Calculations on the Ga_Si-Li_i associate in c-silicon (charge 0, C3v symmetry, atom: the defect's Li, with 1 Ga and 9 Si as neighbours) with RPBE at r2SCAN's lattice yield an ωE (stiffest axis, all other atoms clamped, 64-site cell, 1 k-point) of 419 cm-1.
Calculations on the F_O-Si_Hf associate in HZO (Pc) (polar orthorhombic phase, Hf and Zr in alternate (001) planes, charge -1, at a 4-fold site of O, C1 symmetry, atom: the defect's F, with 1 Hf, 2 Zr and 3 O as neighbours) with RPBE at r2SCAN's lattice yield a largest wavenumber from the one-atom partial Hessian (rest of the lattice frozen) of 479 cm-1.
Calculations on the N_O-Si_Al associate in rhombohedral lanthanum aluminate (charge +4, C1 symmetry, atom: the defect's Si, with 3 O and 1 N as neighbours) with r2SCAN meta-GGA yield a largest wavenumber from the one-atom partial Hessian (rest of the lattice frozen) of 717 cm-1, an Einstein wavenumber along the intermediate principal axis (all other atoms fixed) of 701 cm-1 and a single-atom vibrational frequency in the softest direction with all other atoms frozen of 657 cm-1.
Calculations on B on C's site next to Si on C's site in C (Fd-3m) (charge +1, C3v symmetry, atom: the defect's B, with 3 C and 1 Si as neighbours) with RPBE at r2SCAN's lattice yield a largest wavenumber from the one-atom partial Hessian (rest of the lattice frozen) of 1025 cm-1.
Calculations on the O_P-Si_In associate in zinc blende indium phosphide (charge 0, Cs symmetry, atom: the defect's Si, with 1 O and 3 P as neighbours) with r2SCAN meta-GGA yield a largest wavenumber from the one-atom partial Hessian (rest of the lattice frozen) of 577 cm-1, an Einstein wavenumber along the intermediate principal axis (all other atoms fixed) of 369 cm-1 and a single-atom vibrational frequency in the softest direction with all other atoms frozen of 320 cm-1.
Calculations on the B_C-F_i associate in 4H-silicon carbide (4H polytype, charge +2, Cs symmetry, atom: the defect's B, with 1 F and 2 Si as neighbours) with r2SCAN meta-GGA yield a largest wavenumber from the one-atom partial Hessian (rest of the lattice frozen) of 916 cm-1, an Einstein wavenumber along the intermediate principal axis (all other atoms fixed) of 890 cm-1 and a single-atom vibrational frequency in the softest direction with all other atoms frozen of 392 cm-1.
Calculations on the P_Te-P_Te associate in zinc blende cadmium telluride (charge +2, C1 symmetry, atom: the other of the defect's two P, with 1 P, 2 Cd and 1 Te as neighbours) with r2SCAN meta-GGA yield a largest wavenumber from the one-atom partial Hessian (rest of the lattice frozen) of 337 cm-1, an Einstein wavenumber along the intermediate principal axis (all other atoms fixed) of 278 cm-1 and a single-atom vibrational frequency in the softest direction with all other atoms frozen of 232 cm-1.
With HSE06 at r2SCAN's lattice, we obtain for the C_B-C_N associate in zinc blende boron nitride (charge 0, C3v symmetry, atom: the other of the defect's two C, with 1 C and 3 N as neighbours) a largest wavenumber from the one-atom partial Hessian (rest of the lattice frozen) of 1040 cm-1.
With r2SCAN meta-GGA, we obtain for the Ag_Zn-Na_Zn associate in zincite (zinc oxide) (charge -1, Cs symmetry, atom: the defect's Na, with 4 O as neighbours) a largest wavenumber from the one-atom partial Hessian (rest of the lattice frozen) of 293 cm-1, an Einstein wavenumber along the intermediate principal axis (all other atoms fixed) of 280 cm-1 and a single-atom vibrational frequency in the softest direction with all other atoms frozen of 267 cm-1.
With r2SCAN meta-GGA, we obtain for the Si_Al-Y_Al associate in wurtzite aluminum nitride (charge +1, C1 symmetry, atom: the defect's Si, with 4 N as neighbours) a largest wavenumber from the one-atom partial Hessian (rest of the lattice frozen) of 588 cm-1, an Einstein wavenumber along the intermediate principal axis (all other atoms fixed) of 559 cm-1 and a single-atom vibrational frequency in the softest direction with all other atoms frozen of 529 cm-1.
With r2SCAN meta-GGA, we obtain for P on S's site next to a vacancy of Mo in 2H-MoS2 (P63/mmc) (2H polytype, at the measured lattice, charge -3, C1 but nearly Cs symmetry, atom: the defect's P, with 1 S and 2 Mo as neighbours) (remark: the structure may be metastable in r2SCAN) a largest wavenumber from the one-atom partial Hessian (rest of the lattice frozen) of 401 cm-1, an Einstein wavenumber along the intermediate principal axis (all other atoms fixed) of 281 cm-1 and a single-atom vibrational frequency in the softest direction with all other atoms frozen of 219 cm-1.
With r2SCAN meta-GGA, we obtain for the Ge_Y-O_i associate in cubic yttrium oxide (Ia-3) (charge +1, C1 symmetry, atom: the defect's O, with 1 O, 1 Ge and 2 Y as neighbours) a largest wavenumber from the one-atom partial Hessian (rest of the lattice frozen) of 660 cm-1, an Einstein wavenumber along the intermediate principal axis (all other atoms fixed) of 474 cm-1 and a single-atom vibrational frequency in the softest direction with all other atoms frozen of 238 cm-1.
With r2SCAN meta-GGA, we obtain for the Si_Ga-Te_P associate in zinc blende gallium phosphide (F-43m) (charge 0, C3v symmetry, atom: the defect's Si, with 3 P as neighbours) a largest wavenumber from the one-atom partial Hessian (rest of the lattice frozen) of 359 cm-1, an Einstein wavenumber along the intermediate principal axis (all other atoms fixed) of 359 cm-1 and a single-atom vibrational frequency in the softest direction with all other atoms frozen of 218 cm-1.